Computed values

[GGA-PBE] trigonal Nb₃Co₂NiSi₃ (space group P3m1, No. 156), on the lattice of V3Co2NiSi3: mean NN distance = 2.295 angstrom, ⟨d⟩ from the Nb site to its 10 NNs = 2.627 angstrom